Simulation summary

At the HSE06 level, Gd2Cl5 (P21/m) shows a theoretical direct gap Eg^dir of 1.47 eV.

At the HSE06 level, ytterbium selenite fluoride (Yb(SeO3)F) (No. 2) shows a theoretical direct gap Eg^dir of 4.19 eV.

According to HSE06, FrNiGaF6 (No. 74) has a theoretical direct gap Eg^dir of 5.81 eV and a theoretical Eg (with SOC) of 5.77 eV.

At the HSE06 level, Nb2CoIrSn2 (Pm) shows a theoretical direct gap Eg^dir of 1.43 eV, a theoretical Eg (with SOC) of 1.30 eV and a theoretical min. direct gap (incl. SOC) of 1.34 eV.

At the r²SCAN+rVV10 level, BaYAlSe4 (P21/m) shows a theoretical direct gap Eg^dir of 1.99 eV.

At the HSE06 level, RuS3O9 (No. 9) shows a theoretical direct gap Eg^dir of 2.85 eV and a theoretical Eg (with SOC) of 2.75 eV.

According to HSE06, CuPt3O6 (No. 65) has a theoretical direct gap Eg^dir of 0.15 eV.

According to HSE06, RbAgPaTe3 (No. 11) has a theoretical direct gap Eg^dir of 1.45 eV.

According to HSE06, Sr3Ti2VO8 (P-3m1) has a theoretical direct gap Eg^dir of 2.56 eV.

According to HSE06, PbBrF (P4/nmm) has a theoretical direct gap Eg^dir of 3.52 eV, a theoretical Eg (with SOC) of 3.19 eV and a theoretical min. direct gap (incl. SOC) of 3.19 eV.

At the HSE06 level, CmHBr2 (No. 194) shows a theoretical direct gap Eg^dir of 4.45 eV and a theoretical Eg (with SOC) of 4.08 eV.

At the HSE06 level, C4H2F2N2O3 (P212121) shows a theoretical direct gap Eg^dir of 5.04 eV and a theoretical Eg (with SOC) of 5.02 eV.